DFT-r2SCAN gives Zr₄PdGa (P4/mcc) a Zr 4d orbital occupancy per atom of 3.0, a Zr 4d-band center vs. EF (occupied states) of -1.30 eV, a Pd 4d orbital occupancy per atom of 9.2, a Pd 4d-band center vs. EF (occupied states) of -3.95 eV, a Ga 4s orbital occupancy per atom of 1.1 and a Ga 4s-band center vs. EF (occupied states) of -6.48 eV.

r²SCAN+rVV10 predicts that Cs₂KPBr₆ (P2₁/c) has an average Bader charge of Cs of 0.87 e, an average Bader charge of K of 0.82 e, an average Bader charge of P of 0.92 e and an average Bader charge of Br of -0.58 e.

DFT-r2SCAN predicts that ScHf₂P (Cmcm) has a magnitude of the Hf quadrupole coupling constant of 219 MHz, a position of the highest-frequency peak in the hafnium NQR spectrum of 46.5 MHz, a principal EFG component Vzz at the P site of -2.29 ×10²¹ V/m² and an electric field gradient asymmetry η at the phosphorus nucleus of 0.49.

DFT-r2SCAN predicts that EuCu₅ (P6/mmm) (remark: metallic, and in good metals electrons carry most of the heat) has a PBEsol Wiedemann-Franz electronic thermal conductivity κel at 300 K of 67 W m⁻¹ K⁻¹, a Pugh ratio (K/G) of 2.48, a vl of 4.28 km/s, a shear wave velocity of 2.19 km/s, an average speed of sound of 2.46 km/s, a ΘD of 296 K and a κph,min of 0.79 W m⁻¹ K⁻¹.

r²SCAN+U shifted to the HSE06 gap gives Sr₂Fe₂O₅ (Fmmm) a refractive index at 589 nm for light polarized along a of 2.11, a refractive index n along [010] at λ = 589 nm of 2.04 and an index of refraction for c-polarized light (589 nm) of 2.15.

DFT-r2SCAN predicts that Y₂Pd₃Ag₂ (C2/m) has a stiffness matrix element C11 of 156 GPa, a stiffness matrix element C12 of 90.6 GPa, a stiffness matrix element C13 of 71.4 GPa, a stiffness matrix element C22 of 134 GPa, a stiffness matrix element C23 of 90.8 GPa and a stiffness matrix element C33 of 128 GPa.

DFT-r2SCAN predicts that KRuRhAs₂ (I4̄m2) has an As 4s orbital occupancy per atom of 1.7, an As 4s-band center vs. EF (occupied states) of -11.40 eV, an As 4p orbital occupancy per atom of 3.5 and an As 4p-band center vs. EF (occupied states) of -3.69 eV.

DFT-r2SCAN predicts that Nb₂MnB₂ (Immm) has a magnetic moment per atom of 0.00 Bohr magnetons per atom.